First-principles data

When Sr6Pd5 [Immm] is calculated with DFT-r2SCAN, the resistivity times mean free path along worst axis is 49.5 ×10⁻¹⁶ Ω m².